Computed values

formula & system & functional & remark & result \\
\hline
B interface diffusion at the Rh(111) ∥ α-quartz SiO$_2$(0001) CSL interface (O-terminated) & matched at 13:4 surface cells, rotated by 13.9°, SiO2 strained by -1.5% and -1.5% & DFT-r2SCAN & this method missed its lab check; an idealized interface; metastable, as the host can rebuild around the defect; a path might leave an antisite behind; some host atoms leave their sites in the lowest form & activation energy including any defect formation (along [-101]) 1.95 eV; activation energy including any defect formation (along [1-21]) 1.95 eV; activation energy in the easiest direction minus the bulk's -0.21 eV; activation energy in the easiest direction minus the bulk's, plus the segregation energy -2.95 eV \\
ferroelectric orthorhombic HfO$_2$ & O vacancy paired with Si on the Hf site, charge +1, spin 1/2, on the O site with 4 Hf at a mean 2.18 Å, about C1 symmetry, nucleus: Si with 5 O at 1.74 to 1.86 Å, part of the defect, 3.77 Å from the atom with the most spin & DFT-HSE06 & the electron may be partly the host's own & net spin on the atom (in its Voronoi cell) 0.001 electrons; net s spin on the atom (in its PAW sphere) 0.001 electrons \\
tetragonal (P42/nmc) HfO2 with Al on 6.25% of the cation sites and W on 3.12% of the cation sites & stress-free, one quasi-random Hf29Al2WO64 cell & r2SCAN+rVV10 & the tetragonal cell is distorted, and is tetragonal only on average & mean Bader charge of Al 2.59 e; mean Bader charge of Hf 2.73 e; mean Bader charge of W 3.14 e; mean Bader charge of O -1.37 e \\
the aqueous cleavage of the Si-N bond of Si(NH2)3-NH2 (a cluster model of silicon nitride) by NH3 & 3 further explicit waters, etchant at 1 mol/L, associative path & DLPNO-CCSD(T)/CBS//B3LYP-D4 plus ωB97M-V/SMD solvation & this method missed its lab check; in ωB97M-V/SMD it lies below a neighboring minimum, so is no barrier from that side & Gibbs energy of the fourth transition state relative to the separated reactants (Si-N breaks, 25 °C) 59.3 kJ/mol \\
AlClI$_2$(ads) → AlI$_2$(ads) + Cl(ads) on Al-terminated NiAl(100) & - & harmonic transition-state theory on rev-vdW-DF2 & this method missed its lab check on barriers; an adsorbate has partly split & log10 of the backward rate constant in s⁻¹ (300 °C, per site at unit coverages) 8.9 \\
initially bare GaAs(110), after adsorbing 17.7 Br per nm² & 1.35 nm² cell & r2SCAN+rVV10 & a lower structure may exist; a rebuilt layer, which a real surface needn't reach & mean Bader charge (added Br bonded to 2 Ga, with at least one of those over 0.6 Å above it) -0.52 e; mean Br-Ga bond length (added Br bonded to 2 Ga, with at least one of those over 0.6 Å above it) 2.497 Å \\
WSe2 & recoiling W atom, 2H polytype, bonded to 6 Se, 150-atom cell at 0 K, at r2SCAN+rVV10's lattice, kicked along [-1 0.5 0.5 0.29], 24° from pointing at a bonded neighbour, on a line that passes 1.0 Å from the Se atom 2.3 Å ahead, one trajectory after a recoil of 35.7 eV & HSE06 on r2SCAN geometries & not checked against measurements & potential energy over the perfect crystal's (at the trajectory's highest frame) 28.29 eV \\
amorphous indium gallium zinc oxide with an atomic ratio of In:Ga:Zn = 2:1:1 & Ga atom (bonded to 4 O; 3.84 Å from the defect) at an O vacancy (charge +2; the missing O was bonded to 1 In, 2 Ga and 1 Zn; nearest metals In at 1.9 Å, Ga at 2.2 Å, Zn at 2.2 Å, Ga at 2.3 Å and Zn at 2.9 Å) & HSE06 on r2SCAN geometries & such values missed their lab check; a learned potential made the glass & quadrupole coupling C_Q of ⁷¹Ga 23.4 MHz \\